Calculated properties

r2SCAN+rVV10 predicts that adsorbed WF<sub>6</sub> on a bare monoclinic ZrO<sub>2</sub> (001) surface (coverage 0.93 × 10¹⁴ cm⁻², molecular state) (remark: the surface is metastable, as it has a lower form; at best metastable, as a reacted form is lower in r2SCAN+rVV10; a bond of the surface opens) has a deformation energy of the surface of 4.35 eV, a deformation energy of the adsorbate of 5.00 eV, an interaction energy of the deformed adsorbate and surface of -12.91 eV and a nonlocal dispersion term of the adsorption energy of -0.54 eV.
r2SCAN+rVV10 predicts that GaEt3 adsorbed on bare GaAs(110) (coverage 0.74 × 10¹⁴ cm⁻², molecular state) (remark: at best metastable, as a reacted form is lower in r2SCAN+rVV10) has a deformation energy of the surface of 0.24 eV, a deformation energy of the adsorbate of 0.56 eV, an interaction energy of the deformed adsorbate and surface of -2.09 eV and a nonlocal dispersion term of the adsorption energy of -0.55 eV.
r2SCAN+rVV10 predicts that WF<sub>6</sub> adsorbed on Ge(111)-(1×1)-Cl with monolayer Cl termination of the top Ge atoms (coverage 0.80 × 10¹⁴ cm⁻², molecular state) has a deformation energy of the surface of 0.00 eV, a deformation energy of the adsorbate of 0.00 eV, an interaction energy of the deformed adsorbate and surface of -0.21 eV and a nonlocal dispersion term of the adsorption energy of -0.16 eV.